Calculated properties

r2SCAN run on In4GeP2Te (I-42m) finished: C13 = 41.71 GPa, C33 = 79.14 GPa, C44 = 33.80 GPa, Poisson's ratio (Voigt–Reuss–Hill average) = 0.289, vL (polycrystal) = 4.162 km/s, polycrystalline transverse sound velocity = 2.268 km/s
PBEsol run on CaB2O4 (calcium metaborate) (I4/m) finished: C13 = -15.64 GPa, C33 = 388.9 GPa, C44 = 22.51 GPa, Poisson's ratio (Voigt–Reuss–Hill average) = 0.213, vL (polycrystal) = 6.559 km/s, polycrystalline transverse sound velocity = 3.962 km/s
r2SCAN run on HgLiCsTe2 (I-4m2) finished: C13 = 12.16 GPa, C33 = 28.54 GPa, C44 = 10.41 GPa, Poisson's ratio (Voigt–Reuss–Hill average) = 0.258, vL (polycrystal) = 2.458 km/s, polycrystalline transverse sound velocity = 1.404 km/s
r2SCAN run on CuMg7O8 (P4/mmm) finished: C13 = 110.3 GPa, C33 = 302.2 GPa, C44 = 143.8 GPa, highest spin moment of any atom = 0.641 μB, Poisson's ratio (Voigt–Reuss–Hill average) = 0.213, vL (polycrystal) = 9.078 km/s
PBEsol run on Fe2NbV3 (P4/mmm) finished: C13 = 192.4 GPa, C33 = 232.3 GPa, C44 = 51.52 GPa, highest spin moment of any atom = 0.942 μB, Poisson's ratio (Voigt–Reuss–Hill average) = 0.417, vL (polycrystal) = 5.771 km/s
PBEsol run on CuMgSe2 (P-6m2) finished: C13 = 28.91 GPa, C33 = 139.0 GPa, C44 = 11.83 GPa, Poisson's ratio (Voigt–Reuss–Hill average) = 0.395, vL (polycrystal) = 4.176 km/s, polycrystalline transverse sound velocity = 1.738 km/s
rev-vdW-DF2 run on Mg2Al2S3Te2 (P-3m1) finished: C13 = 12.71 GPa, C33 = 53.35 GPa, C44 = 13.64 GPa, Poisson's ratio (Voigt–Reuss–Hill average) = 0.254
PBEsol run on Cu5Pt4Co3 (P3m1), on the lattice of Co3Ag4Cu5 finished: C13 = 109.4 GPa, C33 = 280.6 GPa, C44 = 40.34 GPa, highest spin moment of any atom = 1.873 μB, Poisson's ratio (Voigt–Reuss–Hill average) = 0.333, vL (polycrystal) = 4.559 km/s
HSE06 run on CoPt2Nb (P4/mmm) finished: C13 = 204.4 GPa, C33 = 423.8 GPa, C44 = 153.4 GPa, Poisson's ratio (Voigt–Reuss–Hill average) = 0.290, vL (polycrystal) = 5.377 km/s, polycrystalline transverse sound velocity = 2.921 km/s
PBEsol run on RhAuS2 (P63/mmc) finished: C13 = 101.5 GPa, C33 = 329.0 GPa, C44 = 18.41 GPa, Poisson's ratio (Voigt–Reuss–Hill average) = 0.372, vL (polycrystal) = 4.479 km/s, polycrystalline transverse sound velocity = 2.023 km/s
r2SCAN run on InAlPBi (P3m1) finished: C13 = 30.64 GPa, C33 = 111.5 GPa, C44 = 17.94 GPa, Poisson's ratio (Voigt–Reuss–Hill average) = 0.318, vL (polycrystal) = 3.769 km/s, polycrystalline transverse sound velocity = 1.947 km/s
r2SCAN+D3(BJ) run on Al3Se2S (P3m1) finished: C13 = 9.28 GPa, C33 = 33.24 GPa, C44 = 8.32 GPa, Poisson's ratio (Voigt–Reuss–Hill average) = 0.248